SrHfS3 (R-3) | r2SCAN | calculated smallest direct gap: 2.917 eV
alpha-Bi2O3 (P21/c), +3% biaxial strain in the (001) plane | HSE06 | calculated smallest direct gap: 3.621 eV; vs lab value: unstrained Bi2O3 (β, tetragonal, P-421c): band gap 2.58 eV
Zn3P2O8 (P-1), ε = -2.25% along [010], all other strain components zero | HSE06 | calculated smallest direct gap: 5.622 eV | hole mass (harmonic mean over directions): 1.710 m_e | energy relative to the unstrained cell: 2.406 meV/atom | uniaxial stress, positive in tension: -3.036 GPa
Cs2CaMn2Te4 (C2/m) | CAM-B3LYP | calculated smallest direct gap: 5.758 eV | largest spin moment on one atom: 4.426 μB
C2H7ClN4O4Te (P-1) | HISS | calculated smallest direct gap: 3.697 eV
Ge3AsO4F3 (R3), under 2 GPa pressure | HSE06 | calculated smallest direct gap: 5.050 eV
CsKNaAs (P-3m1), lattice parameters set to CsKNaP values | optB88-vdW | calculated smallest direct gap: 0.399 eV
In4SiS4 (Cc), under uniaxial strain of +2% in the [010] direction | HSE06 | calculated smallest direct gap: 1.076 eV
C6H8Al2O4 (P-1), +1% uniaxial strain along [001] | GW (G0W0@HSE06) | calculated smallest direct gap: 5.928 eV
C2Cl4N3P (Cmcm), +1% equibiaxial strain in (001), other strain components zero | M06-2X | calculated smallest direct gap: 7.616 eV
TiSi2-type RuAl2 | HSE06 | calculated smallest direct gap: 1.736 eV
PbHgSSe (Cm) | PBEsol0 | calculated smallest direct gap: 1.989 eV
LiNbO3-type lithium tantalate, under uniaxial strain of -1% in the [1-100] direction | PBEsol | calculated smallest direct gap: 3.713 eV; vs lab value: unstrained LiTaO3 (R3c): smallest direct gap 4.9 eV (298 K)
SrGaSiH (P3m1), (10-10) biaxial strain, ε = +1.2% | PBEsol | calculated smallest direct gap: 1.005 eV
UNi2P2O10 (P-1) | r2SCAN | calculated smallest direct gap: 1.328 eV
SrSnZr2O6 (R3), under 16 GPa pressure | r2SCAN | calculated smallest direct gap: 3.120 eV